crystal; space group; case; functional; remark; result
Ca2CuAuGa; Cm, #8; -; DFT (PBEsol); -; "DOS within ~0.4 eV of EF 0.505 states/eV per atom; highest Γ-point phonon frequency of the simulation cell 210.5 cm-1; enthalpy of mixing ΔH_mix from the Immm end members Ca2Cu2Ga and Ca2Au2Ga -19.24 meV atom⁻¹"
TiGa2; Cmmm; -; AM05; doubtful: the cells may differ in a second way, such as a distortion that only some of them made, so their differences needn't come from the stated change; DOS within ~0.4 eV of EF 0.684 states/eV per atom
Zr3NbO8; P-43m; -; DFT (r2SCAN); -; DOS within ~0.4 eV of EF 0.452 states/eV per atom
InGaAl2N3As; Pm; -; hybrid DFT (HSE06); -; "DOS within ~0.4 eV of EF 0.053 states/eV per atom; highest Γ-point phonon frequency of the simulation cell 615.4 cm-1; enthalpy of mixing ΔH_mix from the Pm end members Ga2Al2N3As and In2Al2N3As 55.06 meV atom⁻¹"
MnFeAl3; Cmcm, #63; -; DFT (r2SCAN); -; "DOS within ~0.4 eV of EF 0.495 states/eV per atom; spin polarisation of the electronic states near the Fermi level -44.93 %; maximum spin magnetic moment on a single atom 3.275 Bohr magnetons"
TiSn3S6Te2; P3m1, #156; -4.5% uniaxial strain along [11-20], other dimensions held; rVV10; -; "DOS within ~0.4 eV of EF 0.339 states/eV per atom; elastic strain energy 13.21 meV atom⁻¹; uniaxial stress (+ tensile, − compressive) -3.730 GPa"
Pt2Ni4AlGe5; I4/mmm, #139; -; optB88-vdW; -; DOS within ~0.4 eV of EF 0.443 states/eV per atom
La3ZnCd; Cmcm, #63; -; DFT (PBEsol); -; "DOS within ~0.4 eV of EF 1.038 states/eV per atom; GH 19.57 GPa; VRH-averaged elastic modulus E 49.42 GPa; highest Γ-point phonon frequency of the simulation cell 130.2 cm-1; enthalpy of mixing ΔH_mix from the I4/mmm end members La3Zn2 and La3Cd2 16.76 meV atom⁻¹; Poisson's ratio (Hill) 0.263"
Al5InAs6; P-31m, #162; -; DFT (PBEsol); -; "DOS within ~0.4 eV of EF 0.320 states/eV per atom; GH 30.78 GPa; VRH-averaged elastic modulus E 82.44 GPa; highest Γ-point phonon frequency of the simulation cell 341.0 cm-1; enthalpy of mixing ΔH_mix from the P63/mmc end members AlAs and InAs 30.07 meV atom⁻¹; Poisson's ratio (Hill) 0.339"
Ga6Sb5N; P31m, #157; -; DFT (r2SCAN); -; "DOS within ~0.4 eV of EF 0.061 states/eV per atom; enthalpy of mixing ΔH_mix from the P63mc end members GaN and GaSb 137.6 meV atom⁻¹"
Ti3NbSi8; Cm; -; DFT (r2SCAN); -; "DOS within ~0.4 eV of EF 0.322 states/eV per atom; highest Γ-point phonon frequency of the simulation cell 473.0 cm-1; enthalpy of mixing ΔH_mix from the Cmcm end members NbSi2 and TiSi2 -2.276 meV atom⁻¹"
ordered Ca2LaAl0.5In0.5O; I4/mmm, #139; -; DFT (LDA); -; "DOS within ~0.4 eV of EF 0.380 states/eV per atom; highest Γ-point phonon frequency of the simulation cell 329.7 cm-1"
ordered GeS0.75Se0.75Te0.5; P3m1, #156; on the lattice of Sn4S3Se3Te2; HISS; -; DOS within ~0.4 eV of EF 0.343 states/eV per atom
CuPb2As3; Cc; -; r2SCAN+rVV10; -; DOS within ~0.4 eV of EF 0.226 states/eV per atom
La2Al2S; C2/m, #12; -; TASK; -; DOS within ~0.4 eV of EF 0.327 states/eV per atom
Ti3Cr2Si2C7; R3m, #160; on the lattice of Ti3Mo2Si2C7; r2SCAN+rVV10; -; "DOS within ~0.4 eV of EF 0.161 states/eV per atom; spin polarisation of the electronic states near the Fermi level 44.92 %; maximum spin magnetic moment on a single atom 2.032 Bohr magnetons"